First-principles data

crystal  system  functional  remark  saddle-point energy relative to the initial site, ZPE not included [eV]
outward diffusion of hydrogen at the Si-terminated hexagonal MoSi₂(101̄1) surface  1.4 H/nm², most stable site at 2.15–4.3 Å depth → most stable site at depth ≤ 2.15 Å  RPBE on rescaled rev-vdW-DF2 geometries  not checked against measurements; not the effective barrier, as the route passes a lower minimum that would trap the atom  0.11
outward migration of oxygen at Ir(111)  O coverage 5.2 nm⁻² (3 per cell), least strongly bound atom, lowest-energy site at depth 2.15–4.3 Å → lowest-energy subsurface site at depth ≤ 2.15 Å, others stay on the surface  rev-vdW-DF2  not checked against measurements; not the effective barrier, as the route passes a lower minimum that would trap the atom  1.85